Simulation summary

## NbMnNiIr in Pmmm
r2SCAN results
average Bader charge of Nb: 1.23 e
average Bader charge of Mn: 0.49 e
average Bader charge of Ni: -0.37 e
average Bader charge of Ir: -1.35 e

## ScMg$_2$Pd in F-43m
r2SCAN results
R(450 nm): 44 %
R(550 nm): 49 %
R(633 nm): 45 %
R(650 nm): 44 %

## In$_2$AlAsSe$_3$ in Cm
r²SCAN+rVV10 results
cell volume per atom: 27.2 A^3/atom

## Zr$_8$Ni$_{21}$ in P-1
r2SCAN results
DOS(E$_F$): 0.67 per eV per atom